Relaxed structures from a DFT study of Al on Ga's site at the Ga core of the 90° Shockley partial in GaAs (F-43m)

They can include metastable forms and reference structures, such as a clean host or a free molecule. Learned potentials proposed many of the starting structures, and made any amorphous part.

The defect in the dipole's cell (AlAs288Ga287), relaxed in r2SCAN:
576
Lattice="19.6274 -19.6999 0.0151 21.968 19.6999 -0.0305 0 0 16.0337" pbc="T T T"
Ga 22.722 -15.996 0.01
As 15.68 -13.53 0.01
As 22.623 -13.539 0.007
Ga 18.003 -12.709 0.011
As 10.981 -10.25 0.021
As 17.97 -10.249 0.008
Ga 20.291 -9.434 0.005
As 20.325 -6.975 0.006
As 27.201 -6.991 -0.001
Ga 22.642 -6.152 0.002
Ga 29.504 -6.203 0.018
Ga 8.598 -6.116 0.02
Ga 15.705 -6.139 0
As 8.503 -3.66 0.015
As 22.765 -3.692 0
As 29.561 -3.744 0.012
Ga 3.809 -2.865 0.013
Ga 18.192 -2.868 0
Ga 25.084 -2.863 -0.007
As 18.535 -0.424 0
Ga 1.105 0.416 0.021
As 35.445 2.828 0.003
As 21.142 2.871 -0.005
As 14.36 2.999 -0.01
Ga 16.642 3.749 -0.001
Ga 23.472 3.709 -0.007
Ga 37.757 3.713 -0.013
As 30.602 6.107 0.03
As 16.71 6.184 0.005
As 23.582 6.163 -0.003
Ga 19.003 6.99 -0.002
Ga 25.911 6.978 0.002
Ga 32.939 6.962 -0.001
As 12.133 9.408 -0.014
As 19.023 9.437 0.002
As 25.947 9.438 -0.002
Ga 14.428 10.202 0.025
Ga 21.319 10.265 -0.006
Ga 28.272 10.263 0.01
As 21.28 12.72 -0.01
As 28.247 12.726 -0.006
Ga 16.686 13.463 -0.01
Ga 23.583 13.544 -0.012
As 23.472 15.999 -0.022
Ga 18.847 16.799 -0.021
As 3.446 -0.415 0.076
Ga 7.906 0.399 0.053
Ga 30.586 3.622 0.085
As 14.403 12.642 0.068
Ga 31.871 -3.017 0.215
Ga 13.889 0.616 0.268
As 32.428 -0.627 0.724
Ga 11.644 0.608 1.302
As 34.722 -0.616 1.742
Ga 12.18 -6.049 1.943
As 12.243 -3.567 1.851
As 28.791 -0.474 1.948
Ga 24.327 0.427 1.932
As 10.97 2.929 1.894
Ga 8.703 7.008 1.944
As 16.981 -16.815 2.011
Ga 19.287 -15.985 2.015
As 19.171 -13.532 2.012
As 26.045 -13.508 1.987
Ga 14.473 -12.742 2.016
Ga 21.477 -12.715 2.009
As 14.467 -10.26 2.009
As 21.44 -10.26 2.007
As 28.305 -10.26 1.988
Ga 30.615 -9.511 2
Ga 9.818 -9.387 2.03
Ga 16.803 -9.432 2.014
Ga 23.742 -9.434 2.006
As 30.605 -7.083 2.007
As 16.842 -6.964 2.018
As 23.77 -6.981 2.005
As 9.83 -6.897 2.018
Ga 19.179 -6.152 2.011
Ga 26.074 -6.175 2.001
As 5.024 -3.669 2.026
As 19.307 -3.692 2.016
As 26.166 -3.718 1.998
Ga 35.104 -3.036 2.008
Ga 21.644 -2.857 2.001
Ga 28.47 -2.932 2.012
Ga 14.686 -2.808 1.978
As 21.973 -0.409 1.984
Ga 17.502 0.411 2.03
Ga 39.271 0.432 1.971
As 4.237 2.87 1.998
As 17.717 2.868 2.003
As 24.637 2.874 1.987
Ga 34.155 3.576 2.008
Ga 20.019 3.698 2.003
Ga 27.009 3.672 1.997
Ga 6.492 3.751 1.96
Ga 13.212 3.818 1.968
As 27.088 6.141 2
As 34.101 6.077 1.995
As 13.27 6.236 2.001
As 20.128 6.154 2.002
Ga 29.436 6.947 2.04
Ga 15.574 6.982 2.009
Ga 22.435 6.988 2.002
As 15.58 9.418 2.025
As 22.471 9.446 2.001
As 29.463 9.434 2.014
Ga 17.87 10.239 2.007
Ga 24.786 10.272 2.001
As 17.83 12.687 2.006
As 24.76 12.733 1.996
Ga 20.115 13.523 1.996
Ga 27.079 13.57 2.001
As 20.003 15.977 1.983
Ga 22.283 16.816 1.98
As 21.956 19.273 1.984
Ga 32.889 -6.305 2.115
Ga 7.346 -2.792 2.065
As 15.212 -0.399 2.059
Ga 4.647 0.422 2.064
As 31.708 2.774 2.138
As 32.853 -3.873 2.239
As 7.031 -0.339 2.2
Ga 31.034 0.398 2.454
As 11.756 -0.361 3.632
Ga 11.193 -2.75 3.912
As 38.073 -0.429 3.913
Ga 27.646 0.407 3.903
Ga 35.691 0.416 3.879
Ga 9.858 3.799 3.923
As 9.846 6.231 3.941
As 20.439 -16.824 4.017
Ga 22.732 -15.996 4.02
As 15.677 -13.542 4.015
As 22.619 -13.545 4.014
Ga 18.001 -12.718 4.014
Ga 24.91 -12.724 4.007
As 10.982 -10.26 4.027
As 17.972 -10.259 4.013
As 24.865 -10.277 4.007
Ga 27.16 -9.48 3.997
Ga 13.306 -9.385 4.005
Ga 20.292 -9.441 4.011
As 20.329 -6.983 4.01
As 27.158 -7.046 4.005
As 13.325 -6.897 3.983
Ga 29.467 -6.336 4.011
Ga 22.641 -6.154 4.007
Ga 15.682 -6.108 4.02
Ga 8.674 -5.999 4.028
As 29.46 -3.92 4.001
As 36.235 -3.769 4.031
As 22.761 -3.698 4.002
As 15.78 -3.642 4.029
As 8.7 -3.492 4.032
Ga 3.783 -2.877 4.018
Ga 25.075 -2.875 3.998
Ga 18.162 -2.848 4.017
As 3.442 -0.422 4.017
As 25.348 -0.422 3.973
Ga 1.125 0.421 3.994
Ga 14.055 0.395 4.046
Ga 20.873 0.421 4.022
As 28.149 2.83 4.024
As 14.286 2.868 3.956
As 21.155 2.872 4.003
As 35.415 2.859 3.996
As 7.574 2.997 3.989
Ga 16.58 3.682 4.001
Ga 23.486 3.704 3.995
Ga 37.754 3.701 3.978
As 16.681 6.137 4.011
As 23.596 6.165 4
Ga 32.941 6.948 4.008
Ga 12.136 7.014 4.002
Ga 18.98 6.96 4.006
Ga 25.926 6.99 4.001
As 12.128 9.442 4.009
As 19.01 9.413 4.007
As 25.969 9.459 4.001
Ga 14.437 10.192 4.037
Ga 21.307 10.25 4.005
Ga 28.301 10.303 4.01
As 21.27 12.706 4
As 28.306 12.787 4
Ga 16.687 13.48 4.019
Ga 23.572 13.532 3.996
As 23.454 15.986 3.987
Ga 18.849 16.818 3.98
As 18.525 -0.406 4.074
Ga 30.569 3.614 4.132
As 30.596 6.1 4.073
As 14.421 12.621 4.078
Ga 31.668 -3.044 4.243
Ga 8.07 0.607 4.287
As 31.154 -0.639 4.771
Ga 10.308 0.598 5.326
As 28.851 -0.622 5.762
As 34.776 -0.48 5.927
Ga 39.249 0.42 5.928
As 10.94 2.921 5.904
As 16.959 -16.824 6.016
Ga 19.272 -15.997 6.02
As 19.161 -13.541 6.021
As 26.044 -13.505 6.024
Ga 14.509 -12.7 6.019
Ga 21.47 -12.724 6.02
As 21.432 -10.268 6.018
As 28.308 -10.262 6.001
As 14.486 -10.233 6.006
Ga 30.609 -9.486 6.029
Ga 9.818 -9.39 6.03
Ga 16.818 -9.422 6.015
Ga 23.733 -9.445 6.009
As 30.603 -7.056 6.038
As 16.856 -6.963 6.009
As 23.755 -6.995 6.012
As 9.828 -6.9 6.029
Ga 19.189 -6.152 6.013
Ga 26.06 -6.204 6.01
Ga 12.176 -6.051 6.007
As 26.127 -3.758 6.011
As 4.998 -3.699 6.015
As 19.318 -3.696 6.008
As 12.23 -3.564 6.005
Ga 28.425 -3.027 5.986
Ga 21.653 -2.864 6.009
Ga 35.077 -2.944 6.018
Ga 7.305 -2.81 6.014
As 21.989 -0.417 6.017
Ga 24.306 0.439 5.997
As 4.233 2.876 6.013
As 17.696 2.864 6.011
As 24.621 2.884 6.008
Ga 13.231 3.711 5.969
Ga 20.013 3.687 6.004
Ga 26.976 3.701 6.001
Ga 34.235 3.693 6.038
Ga 6.498 3.754 6.018
As 20.123 6.146 6.009
As 13.256 6.16 5.99
As 27.077 6.161 6.013
As 34.155 6.155 6.011
Ga 8.709 6.999 5.962
Ga 15.554 6.956 6.017
Ga 22.433 6.976 6.004
Ga 29.421 6.975 6.049
As 15.573 9.399 6.038
As 22.468 9.434 6.006
As 29.457 9.452 6.023
Ga 17.867 10.219 6.011
Ga 24.783 10.258 6.005
As 17.838 12.666 6.01
As 24.75 12.716 5.999
Ga 20.115 13.528 6.002
Ga 27.066 13.547 5.997
As 20.004 15.987 5.989
Ga 22.286 16.826 5.99
As 21.973 19.285 5.965
Ga 32.898 -6.293 6.092
Ga 14.642 -2.78 6.056
As 6.749 -0.401 6.093
Ga 4.469 0.413 6.055
Ga 17.326 0.419 6.071
As 32.866 -3.858 6.173
As 14.932 -0.331 6.197
As 31.908 2.826 6.152
Ga 32.55 0.443 6.46
As 10.198 -0.388 7.635
Ga 10.815 -2.774 7.912
As 25.507 -0.421 7.938
Ga 27.899 0.419 7.897
Ga 35.929 0.392 7.882
Ga 9.873 3.768 7.925
As 20.43 -16.826 8.026
Ga 22.723 -15.997 8.026
As 15.68 -13.53 8.027
As 22.623 -13.54 8.023
Ga 18.003 -12.709 8.028
Ga 24.906 -12.681 8.016
As 10.981 -10.249 8.038
As 17.97 -10.249 8.024
As 24.878 -10.237 8.016
Ga 13.316 -9.414 8.014
Ga 20.291 -9.434 8.022
Ga 27.182 -9.44 8.005
As 20.325 -6.975 8.022
As 27.201 -6.991 8.016
As 13.356 -6.942 7.99
Ga 22.642 -6.152 8.019
Ga 29.504 -6.203 8.035
Ga 8.595 -6.114 8.034
Ga 15.705 -6.138 8.017
As 36.226 -3.795 8.005
As 8.503 -3.658 8.034
As 15.833 -3.683 8.011
As 22.765 -3.692 8.017
As 29.561 -3.745 8.029
Ga 3.809 -2.866 8.032
Ga 18.192 -2.868 8.016
Ga 25.084 -2.863 8.01
As 18.535 -0.423 8.017
As 38.224 -0.436 7.965
Ga 1.104 0.415 8.038
Ga 20.855 0.422 8
As 35.445 2.828 8.02
As 7.629 2.878 7.998
As 21.142 2.871 8.012
As 28.185 2.858 7.983
As 14.36 2.999 8.007
Ga 16.642 3.749 8.016
Ga 23.472 3.709 8.01
Ga 37.757 3.712 8.004
As 30.602 6.107 8.047
As 9.841 6.203 7.961
As 16.71 6.185 8.022
As 23.582 6.163 8.014
Ga 12.138 6.976 7.992
Ga 19.003 6.99 8.014
Ga 25.911 6.978 8.019
Ga 32.939 6.962 8.017
As 12.133 9.408 8.003
As 19.023 9.437 8.019
As 25.947 9.438 8.015
Ga 14.428 10.202 8.042
Ga 21.319 10.264 8.011
Ga 28.272 10.263 8.027
As 21.28 12.719 8.007
As 28.246 12.727 8.011
Ga 16.686 13.463 8.007
Ga 23.582 13.544 8.005
As 23.472 15.999 7.995
Ga 18.847 16.799 7.996
As 3.445 -0.416 8.094
Ga 7.908 0.397 8.074
Ga 30.586 3.622 8.102
As 14.403 12.642 8.085
Ga 31.871 -3.017 8.232
Ga 13.889 0.617 8.285
As 32.428 -0.627 8.741
Ga 11.644 0.607 9.318
As 34.722 -0.616 9.758
As 12.245 -3.567 9.866
Ga 24.327 0.427 9.949
As 10.97 2.929 9.911
As 16.981 -16.815 10.028
Ga 19.287 -15.985 10.032
As 19.171 -13.533 10.028
As 26.045 -13.507 10.004
Ga 14.473 -12.742 10.033
Ga 21.477 -12.715 10.025
As 14.467 -10.26 10.026
As 21.44 -10.26 10.023
As 28.305 -10.26 10.005
Ga 30.615 -9.511 10.017
Ga 9.817 -9.386 10.047
Ga 16.803 -9.432 10.031
Ga 23.742 -9.434 10.023
As 30.605 -7.083 10.024
As 16.842 -6.964 10.035
As 23.77 -6.981 10.022
As 9.83 -6.895 10.033
Ga 19.179 -6.152 10.028
Ga 26.074 -6.175 10.017
Ga 12.181 -6.049 9.96
As 5.024 -3.668 10.044
As 19.308 -3.692 10.033
As 26.166 -3.718 10.014
Ga 35.104 -3.036 10.025
Ga 21.644 -2.857 10.018
Ga 28.47 -2.932 10.029
Ga 14.687 -2.808 9.995
As 28.791 -0.474 9.965
As 21.973 -0.409 10.001
Ga 17.501 0.411 10.048
Ga 39.271 0.432 9.988
As 4.237 2.87 10.015
As 17.717 2.868 10.02
As 24.637 2.874 10.004
Ga 34.155 3.576 10.025
Ga 20.019 3.698 10.02
Ga 27.009 3.672 10.014
Ga 6.491 3.752 9.976
Ga 13.212 3.818 9.985
As 27.088 6.141 10.017
As 34.101 6.077 10.012
As 13.27 6.236 10.017
As 20.128 6.154 10.019
Ga 8.703 7.008 9.961
Ga 15.574 6.982 10.026
Ga 22.435 6.988 10.019
As 15.58 9.418 10.042
As 22.471 9.446 10.018
As 29.463 9.434 10.031
Ga 17.869 10.239 10.024
Ga 24.786 10.273 10.018
As 17.831 12.687 10.023
As 24.761 12.733 10.012
Ga 20.115 13.523 10.013
Ga 27.079 13.571 10.019
As 20.003 15.977 10
Ga 22.283 16.816 9.997
As 21.955 19.273 10.002
Ga 32.889 -6.305 10.131
Ga 7.347 -2.791 10.08
As 15.211 -0.399 10.076
Ga 4.647 0.422 10.082
Ga 29.436 6.947 10.058
As 7.032 -0.337 10.22
As 31.708 2.774 10.155
As 32.853 -3.873 10.256
Ga 31.034 0.398 10.47
As 11.754 -0.361 11.648
Ga 11.198 -2.751 11.927
As 38.073 -0.429 11.93
Ga 27.646 0.407 11.92
Ga 35.691 0.416 11.896
Ga 9.858 3.799 11.94
As 20.439 -16.824 12.034
Ga 22.731 -15.995 12.037
As 15.677 -13.542 12.032
As 22.618 -13.544 12.03
Ga 18.001 -12.718 12.031
Ga 24.91 -12.723 12.023
As 10.982 -10.26 12.043
As 17.972 -10.259 12.029
As 24.865 -10.276 12.024
Ga 27.16 -9.48 12.014
Ga 13.306 -9.385 12.022
Ga 20.292 -9.441 12.027
As 20.329 -6.983 12.026
As 27.158 -7.046 12.022
As 13.325 -6.897 12
Ga 29.467 -6.336 12.028
Ga 22.641 -6.154 12.023
Ga 15.683 -6.108 12.037
Ga 8.675 -5.999 12.044
As 29.46 -3.92 12.017
As 36.235 -3.769 12.048
As 22.761 -3.698 12.019
As 15.78 -3.642 12.046
As 8.705 -3.491 12.05
Ga 3.784 -2.878 12.038
Ga 25.075 -2.875 12.015
Ga 18.163 -2.848 12.034
As 3.442 -0.422 12.035
As 25.348 -0.422 11.99
Ga 1.125 0.421 12.011
Ga 20.873 0.421 12.039
As 28.149 2.83 12.041
As 14.285 2.868 11.972
As 21.155 2.872 12.02
As 35.415 2.859 12.012
As 7.573 2.999 12.005
Ga 16.58 3.682 12.018
Ga 23.486 3.704 12.012
Ga 37.754 3.701 11.995
As 16.681 6.137 12.028
As 9.846 6.231 11.957
As 23.596 6.165 12.017
Ga 32.941 6.948 12.025
Ga 12.136 7.014 12.019
Ga 18.979 6.96 12.022
Ga 25.926 6.99 12.018
As 12.128 9.442 12.026
As 19.01 9.413 12.023
As 25.97 9.459 12.018
Ga 21.307 10.25 12.022
Ga 28.301 10.304 12.027
As 21.271 12.706 12.017
As 28.307 12.788 12.017
Ga 16.687 13.48 12.035
Ga 23.572 13.533 12.013
As 23.455 15.987 12.003
Ga 18.849 16.818 11.997
As 18.525 -0.406 12.091
Ga 14.053 0.395 12.063
Ga 30.569 3.614 12.149
As 30.596 6.1 12.09
Ga 14.437 10.192 12.054
As 14.421 12.621 12.095
Ga 31.669 -3.044 12.259
Ga 8.067 0.611 12.309
As 31.154 -0.639 12.787
Ga 10.308 0.599 13.343
As 28.851 -0.622 13.779
As 34.775 -0.48 13.944
Ga 39.249 0.42 13.945
As 10.941 2.922 13.922
As 16.959 -16.824 14.033
Ga 19.272 -15.996 14.037
As 19.161 -13.541 14.038
As 26.044 -13.504 14.041
Ga 14.509 -12.7 14.035
Ga 21.47 -12.724 14.036
As 21.432 -10.268 14.035
As 28.308 -10.261 14.018
As 14.486 -10.233 14.023
Ga 30.609 -9.486 14.046
Ga 9.818 -9.39 14.047
Ga 16.818 -9.423 14.032
Ga 23.733 -9.445 14.026
As 16.856 -6.964 14.026
As 23.755 -6.995 14.029
As 9.829 -6.9 14.046
Ga 19.189 -6.152 14.029
Ga 26.06 -6.204 14.027
Ga 12.176 -6.051 14.024
As 26.127 -3.757 14.027
As 5.004 -3.697 14.032
As 19.318 -3.696 14.025
As 12.23 -3.565 14.021
Ga 28.425 -3.027 14.002
Ga 21.653 -2.864 14.026
Ga 35.077 -2.944 14.035
Al 7.311 -2.807 14.029
As 21.989 -0.417 14.034
Ga 24.306 0.439 14.014
As 4.232 2.88 14.03
As 17.696 2.864 14.028
As 24.621 2.884 14.025
Ga 13.232 3.711 13.986
Ga 20.013 3.687 14.021
Ga 26.976 3.701 14.018
Ga 6.498 3.756 14.035
As 20.122 6.146 14.025
As 13.256 6.16 14.007
As 27.077 6.161 14.03
As 34.155 6.155 14.028
Ga 8.709 6.999 13.979
Ga 15.554 6.956 14.034
Ga 22.433 6.976 14.021
As 22.468 9.434 14.023
As 29.457 9.452 14.039
Ga 17.867 10.219 14.028
Ga 24.782 10.258 14.021
As 17.838 12.666 14.027
As 24.751 12.716 14.016
Ga 20.115 13.529 14.019
Ga 27.065 13.549 14.015
As 20.004 15.987 14.006
Ga 22.287 16.826 14.006
As 21.973 19.285 13.981
As 30.603 -7.055 14.055
Ga 32.898 -6.293 14.109
Ga 14.642 -2.781 14.072
As 6.741 -0.406 14.11
Ga 4.467 0.419 14.071
Ga 17.325 0.419 14.087
Ga 34.235 3.693 14.055
Ga 29.421 6.976 14.066
As 15.573 9.399 14.055
As 32.866 -3.858 14.189
As 14.932 -0.331 14.213
As 31.908 2.826 14.169
Ga 32.55 0.443 14.477
As 10.198 -0.388 15.653
Ga 10.816 -2.776 15.93
Ga 27.899 0.419 15.914
Ga 35.929 0.392 15.899
Ga 9.873 3.769 15.942
As 20.43 -16.825 16.043
Ga 24.906 -12.68 16.033
As 24.878 -10.237 16.033
Ga 13.315 -9.414 16.031
Ga 27.182 -9.439 16.022
As 13.356 -6.942 16.007
As 36.226 -3.795 16.021
As 15.833 -3.683 16.028
As 25.507 -0.421 15.955
As 38.224 -0.436 15.982
Ga 20.855 0.422 16.017
As 7.629 2.879 16.015
As 28.185 2.858 15.999
As 9.84 6.203 15.978
Ga 12.138 6.976 16.009
